DFT results

compound & symmetry & theory & net spin moment [μB per atom] \\
\hline
Cr1 F6 Li2 & P2$_1$/c & r²SCAN+U & 0.22 \\
Nb1 O6 V2 & P1 & r²SCAN+U & 0.00 \\
CuRuF7 & Imma & DFT (r2SCAN) & 0.00 \\
Al1 Mo1 O8 Sr4 & Cmmm & r²SCAN+U & 0.00 \\